Computed values

ScPd9Ag2 (P4/mmm) | r2SCAN | unscreened intraband plasma energy: 4.63 eV | minimum unscreened ħω_p over polarizations: 4.39 eV | lowest plasmon frequency: 8.03 eV | LSPR quality factor −ε′/ε″ (λ = 633 nm): 0.46 | solar absorptivity of the opaque material: 34 % | luminous transmittance T_lum for a 10 nm thin film: 25 %
Pt2HfSi (Cmcm) | r2SCAN | unscreened intraband plasma energy: 3.68 eV | minimum unscreened ħω_p over polarizations: 2.60 eV | lowest plasmon frequency: 20.10 eV | solar absorptivity of the opaque material: 52 % | luminous transmittance T_lum for a 10 nm thin film: 19 % | bandwidth of hyperbolic dispersion: 0.00 eV
RhNi3Hf4 (Pmm2, #25) | r2SCAN | unscreened intraband plasma energy: 3.51 eV | minimum unscreened ħω_p over polarizations: 3.35 eV | lowest plasmon frequency: 15.06 eV | LSPR quality factor −ε′/ε″ (λ = 633 nm): 0.12 | solar absorptivity of the opaque material: 41 % | luminous transmittance T_lum for a 10 nm thin film: 24 %
Zr5Ga2Sn2 (Cmce) | r2SCAN | unscreened intraband plasma energy: 2.35 eV | minimum unscreened ħω_p over polarizations: 1.50 eV | lowest plasmon frequency: 15.92 eV | solar absorptivity of the opaque material: 49 % | luminous transmittance T_lum for a 10 nm thin film: 30 % | bandwidth of hyperbolic dispersion: 0.00 eV
RuMg3Sc2 (P4/mmm, #123) | r2SCAN | unscreened intraband plasma energy: 4.83 eV | minimum unscreened ħω_p over polarizations: 4.63 eV | lowest plasmon frequency: 11.96 eV | LSPR quality factor −ε′/ε″ (λ = 633 nm): 0.60 | solar absorptivity of the opaque material: 33 % | luminous transmittance T_lum for a 10 nm thin film: 23 %
SnPdY (Pnma, #62) | r2SCAN | unscreened intraband plasma energy: 3.83 eV | minimum unscreened ħω_p over polarizations: 3.53 eV | lowest plasmon frequency: 13.54 eV | solar absorptivity of the opaque material: 50 % | luminous transmittance T_lum for a 10 nm thin film: 36 % | bandwidth of hyperbolic dispersion: 0.00 eV
GaPtRh2Sc4 (R-3m, #166) | r2SCAN | unscreened intraband plasma energy: 4.96 eV | minimum unscreened ħω_p over polarizations: 4.90 eV | lowest plasmon frequency: 13.01 eV | LSPR quality factor −ε′/ε″ (λ = 633 nm): 0.48 | solar absorptivity of the opaque material: 40 % | luminous transmittance T_lum for a 10 nm thin film: 52 %
Pd2YB (P6_222, #180) | r2SCAN | unscreened intraband plasma energy: 1.62 eV | minimum unscreened ħω_p over polarizations: 1.29 eV | lowest plasmon frequency: 11.35 eV | solar absorptivity of the opaque material: 47 % | luminous transmittance T_lum for a 10 nm thin film: 29 % | bandwidth of hyperbolic dispersion: 0.00 eV
LaSi10 (P63/mmc) | r2SCAN | unscreened intraband plasma energy: 5.06 eV | minimum unscreened ħω_p over polarizations: 3.94 eV | lowest plasmon frequency: 16.30 eV | LSPR quality factor −ε′/ε″ (λ = 633 nm): 0.14 | solar absorptivity of the opaque material: 31 % | luminous transmittance T_lum for a 10 nm thin film: 10 %
Bi5Sn2In5 (C2/m, #12) | r²SCAN+rVV10 | unscreened intraband plasma energy: 5.92 eV | minimum unscreened ħω_p over polarizations: 5.46 eV | lowest plasmon frequency: 12.52 eV | LSPR quality factor −ε′/ε″ (λ = 633 nm): 1.2 | solar absorptivity of the opaque material: 18 % | luminous transmittance T_lum for a 10 nm thin film: 14 %
Ag3Au2Zn8 (R-3m) | r2SCAN | unscreened intraband plasma energy: 5.91 eV | minimum unscreened ħω_p over polarizations: 5.70 eV | lowest plasmon frequency: 9.89 eV | LSPR quality factor −ε′/ε″ (λ = 633 nm): 0.63 | solar absorptivity of the opaque material: 27 % | luminous transmittance T_lum for a 10 nm thin film: 17 %
Ga2RhMg (P2_1/c, #14) | r2SCAN | unscreened intraband plasma energy: 2.50 eV | minimum unscreened ħω_p over polarizations: 2.02 eV | lowest plasmon frequency: 15.36 eV | solar absorptivity of the opaque material: 46 % | luminous transmittance T_lum for a 10 nm thin film: 22 % | bandwidth of hyperbolic dispersion: 0.00 eV
NiPt3 (I4/mmm) | r2SCAN | unscreened intraband plasma energy: 6.05 eV | minimum unscreened ħω_p over polarizations: 5.71 eV | LSPR quality factor −ε′/ε″ (λ = 633 nm): 0.82 | solar absorptivity of the opaque material: 25 % | luminous transmittance T_lum for a 10 nm thin film: 17 % | bandwidth of hyperbolic dispersion: 0.00 eV
Sc3Ni4Sn4 (Immm) | r2SCAN | unscreened intraband plasma energy: 3.28 eV | minimum unscreened ħω_p over polarizations: 1.69 eV | lowest plasmon frequency: 15.51 eV | solar absorptivity of the opaque material: 46 % | luminous transmittance T_lum for a 10 nm thin film: 30 % | bandwidth of hyperbolic dispersion: 0.00 eV
Ru6Pa2P (Fm-3m, #225) | r2SCAN | unscreened intraband plasma energy: 4.92 eV | lowest plasmon frequency: 12.63 eV | solar absorptivity of the opaque material: 43 % | luminous transmittance T_lum for a 10 nm thin film: 21 % | average interband ε₂ between 800 and 2500 nm: 37
AlHf5 (Cmmm, #65) | r2SCAN | unscreened intraband plasma energy: 3.24 eV | minimum unscreened ħω_p over polarizations: 3.11 eV | lowest plasmon frequency: 17.13 eV | LSPR quality factor −ε′/ε″ (λ = 633 nm): 0.29 | solar absorptivity of the opaque material: 39 % | luminous transmittance T_lum for a 10 nm thin film: 25 %
Sn3Cu2 (R-3c, #167) | r2SCAN | unscreened intraband plasma energy: 5.99 eV | minimum unscreened ħω_p over polarizations: 5.91 eV | lowest plasmon frequency: 14.06 eV | LSPR quality factor −ε′/ε″ (λ = 633 nm): 1.4 | solar absorptivity of the opaque material: 19 % | luminous transmittance T_lum for a 10 nm thin film: 15 %
Ga3In2Mg (C2/c, #15) | r2SCAN | unscreened intraband plasma energy: 7.72 eV | minimum unscreened ħω_p over polarizations: 6.96 eV | lowest plasmon frequency: 12.38 eV | LSPR quality factor −ε′/ε″ (λ = 633 nm): 1.8 | solar absorptivity of the opaque material: 12 % | luminous transmittance T_lum for a 10 nm thin film: 12 %
NdCoAsO (P4/nmm) | r2SCAN | unscreened intraband plasma energy: 3.38 eV | minimum unscreened ħω_p over polarizations: 0.52 eV | lowest plasmon frequency: 15.15 eV | solar absorptivity of the opaque material: 62 % | luminous transmittance T_lum for a 10 nm thin film: 46 % | bandwidth of hyperbolic dispersion: 0.54 eV
Sr3Ni3Ga8 (Immm) | r2SCAN | unscreened intraband plasma energy: 3.37 eV | minimum unscreened ħω_p over polarizations: 3.01 eV | lowest plasmon frequency: 13.06 eV | LSPR quality factor −ε′/ε″ (λ = 633 nm): 0.14 | solar absorptivity of the opaque material: 42 % | luminous transmittance T_lum for a 10 nm thin film: 25 %
Y2TiPt3Ge4 (P-4m2) | r2SCAN | unscreened intraband plasma energy: 3.25 eV | minimum unscreened ħω_p over polarizations: 1.01 eV | lowest plasmon frequency: 16.47 eV | solar absorptivity of the opaque material: 46 % | luminous transmittance T_lum for a 10 nm thin film: 26 % | bandwidth of hyperbolic dispersion: 0.00 eV
TaNb2Ru5 (Pbam) | r2SCAN | unscreened intraband plasma energy: 3.34 eV | minimum unscreened ħω_p over polarizations: 2.67 eV | lowest plasmon frequency: 10.93 eV | solar absorptivity of the opaque material: 41 % | luminous transmittance T_lum for a 10 nm thin film: 10 % | bandwidth of hyperbolic dispersion: 0.00 eV
In3Rh2Ba3 (Cmcm, #63) | r2SCAN | unscreened intraband plasma energy: 2.52 eV | minimum unscreened ħω_p over polarizations: 1.68 eV | lowest plasmon frequency: 9.58 eV | LSPR quality factor −ε′/ε″ (λ = 633 nm): 0.26 | solar absorptivity of the opaque material: 42 % | luminous transmittance T_lum for a 10 nm thin film: 32 %
Sn2Ga3RhLa3 (P-62m, #189) | r2SCAN | unscreened intraband plasma energy: 2.78 eV | minimum unscreened ħω_p over polarizations: 2.42 eV | lowest plasmon frequency: 13.24 eV | solar absorptivity of the opaque material: 47 % | luminous transmittance T_lum for a 10 nm thin film: 22 % | bandwidth of hyperbolic dispersion: 0.00 eV
ordered LaIn0.5Al2.5 (Amm2, #38) | r2SCAN | unscreened intraband plasma energy: 3.45 eV | minimum unscreened ħω_p over polarizations: 2.62 eV | lowest plasmon frequency: 12.95 eV | LSPR quality factor −ε′/ε″ (λ = 633 nm): 0.25 | solar absorptivity of the opaque material: 38 % | luminous transmittance T_lum for a 10 nm thin film: 17 %
ZnPtIrCa2 (Imm2, #44) | r2SCAN | unscreened intraband plasma energy: 4.20 eV | minimum unscreened ħω_p over polarizations: 3.46 eV | lowest plasmon frequency: 11.14 eV | LSPR quality factor −ε′/ε″ (λ = 633 nm): 0.01 | solar absorptivity of the opaque material: 50 % | luminous transmittance T_lum for a 10 nm thin film: 34 %
LaYAu2 (P4/mmm) | r2SCAN | unscreened intraband plasma energy: 4.83 eV | minimum unscreened ħω_p over polarizations: 3.71 eV | lowest plasmon frequency: 11.85 eV | LSPR quality factor −ε′/ε″ (λ = 633 nm): 0.26 | solar absorptivity of the opaque material: 38 % | luminous transmittance T_lum for a 10 nm thin film: 34 %
IrRhFeMg (F-43m, #216) | r2SCAN | unscreened intraband plasma energy: 5.17 eV | lowest plasmon frequency: 16.83 eV | solar absorptivity of the opaque material: 40 % | luminous transmittance T_lum for a 10 nm thin film: 15 % | average interband ε₂ between 800 and 2500 nm: 20
antiperovskite RhMn3N (Pm-3m, #221) | r2SCAN | unscreened intraband plasma energy: 3.38 eV | lowest plasmon frequency: 18.39 eV | solar absorptivity of the opaque material: 43 % | luminous transmittance T_lum for a 10 nm thin film: 24 % | average interband ε₂ between 800 and 2500 nm: 35
SrNiSn3 (I4mm) | r2SCAN | unscreened intraband plasma energy: 4.27 eV | minimum unscreened ħω_p over polarizations: 3.79 eV | lowest plasmon frequency: 13.00 eV | LSPR quality factor −ε′/ε″ (λ = 633 nm): 0.09 | solar absorptivity of the opaque material: 39 % | luminous transmittance T_lum for a 10 nm thin film: 19 %
NiRu4Ga5 (P4/mmm) | r2SCAN | unscreened intraband plasma energy: 5.73 eV | minimum unscreened ħω_p over polarizations: 4.36 eV | lowest plasmon frequency: 20.26 eV | solar absorptivity of the opaque material: 40 % | luminous transmittance T_lum for a 10 nm thin film: 38 % | bandwidth of hyperbolic dispersion: 0.00 eV
Zn3Au8 (C2/m, #12) | r2SCAN | unscreened intraband plasma energy: 7.44 eV | minimum unscreened ħω_p over polarizations: 7.11 eV | LSPR quality factor −ε′/ε″ (λ = 633 nm): 2.4 | solar absorptivity of the opaque material: 21 % | luminous transmittance T_lum for a 10 nm thin film: 41 % | bandwidth of hyperbolic dispersion: 0.00 eV